Within r2SCAN+rVV10, Rb2CaPbSb2 [Ibam, orthorhombic] is found to have a centroid of the occupied Sb 5s PDOS (E_VBM = 0) of -8.72 eV, a Sb 5p orbital occupancy per atom of 4.3 and a centroid of the occupied Sb 5p PDOS (E_VBM = 0) of -1.89 eV.